DFT results

At the PBEsol level, TiPdSi2 (P21/m, no. 11) (at 6 GPa) shows a D(E) averaged from about 0.2 eV below to about 0.2 eV above E_F of 0.324 states/eV per atom.
At the vdW-DF-cx level, HfTe2 (P-3m1, no. 164) shows a D(E) averaged from about 0.2 eV below to about 0.2 eV above E_F of 0.263 states/eV per atom, a mean carrier speed at the Fermi energy of 4.516 10⁵ m/s, a Voigt–Reuss–Hill shear modulus of 25.09 GPa, a Young's modulus (Voigt–Reuss–Hill average) of 61.24 GPa, a C11 of 89.41 GPa and a C12 of 21.27 GPa.
At the PBEsol+SOC level, B2 AuZn shows a D(E) averaged from about 0.2 eV below to about 0.2 eV above E_F of 0.238 states/eV per atom and a mean carrier speed at the Fermi energy of 14.86 10⁵ m/s.
At the LDA level, ScNiO3 (P4mm, no. 99) (on the lattice of ScFeO3) shows a D(E) averaged from about 0.2 eV below to about 0.2 eV above E_F of 0.347 states/eV per atom, a spin polarization near the Fermi level of -29.06 % and a max. atomic spin moment m_s of 0.645 μ_B.
According to optB88-vdW, CdCoSe2 (R3m, no. 160) has a D(E) averaged from about 0.2 eV below to about 0.2 eV above E_F of 0.646 states/eV per atom, a mean carrier speed at the Fermi energy of 2.273 10⁵ m/s, a spin polarization near the Fermi level of -31.37 % and a max. atomic spin moment m_s of 1.896 μ_B.
According to PBE, HfZrN2 (P-6m2, no. 187) (-3.6% biaxial strain in the (0001) plane) has a D(E) averaged from about 0.2 eV below to about 0.2 eV above E_F of 0.297 states/eV per atom, a strain energy E_s of 59.18 meV/atom and a half-trace of the in-plane stress tensor (compression negative) of -22.88 GPa.
According to LDA, MoC2 (P6222, no. 180) has a D(E) averaged from about 0.2 eV below to about 0.2 eV above E_F of 0.351 states/eV per atom.
At the LAK level, Ir2ZnGa2 (I4/mmm, no. 139) shows a D(E) averaged from about 0.2 eV below to about 0.2 eV above E_F of 0.478 states/eV per atom.